Simulation summary

NiZnGeO4 [P4122, tetragonal] was studied in r²SCAN+U, where its cell volume per atom equals 10.2 Å3/atom.
Within r²SCAN+U, CrCePb2O6 [P21/c, monoclinic] is found to have a cell volume per atom of 14.0 Å3/atom.
Eu3CmV4O16 [C222, orthorhombic] was studied in r2SCAN, where its cell volume per atom equals 14.0 Å3/atom.
Zn4Cu7Mn [P-1, triclinic] was studied in r2SCAN, where its cell volume per atom equals 12.4 Å3/atom.